Computed values

1. phenol adsorbed on bare W(110), coverage 0.88 per nm², intact: rev-vdW-DF2 minimum C-W distance between adsorbate C and surface W 2.20 Å